First-principles data

* α-AlF₃(01-12) with a single AlF₃ ad-unit, ligand transfer F* + SiHCl(CH3)2 → Cl* + SiHF(CH3)2, which hands Cl to the added Al atom (originally bonded to 5 F), 1.92 nm² surface cell: r2SCAN+rVV10 interatomic Cl-Al distance in the activated complex (bond made by the reaction) 2.41 Å, interatomic Si-F distance in the activated complex (bond made by the reaction) 2.07 Å, Si-Cl separation at the saddle point (bond broken in the reaction) 2.25 Å, F-Al distance at the transition state, a bond that the reaction breaks, shorter of two 1.74 Å, F-Al interatomic distance at the saddle point, longer of two bonds the reaction breaks 3.83 Å, lower bound on the magnitude of the transition-state imaginary frequency 102 1/cm